First-principles data

We ran r2SCAN on Al2BaP2Rh4 (I4/mmm) and found that its theoretical band gap is 0.0 eV.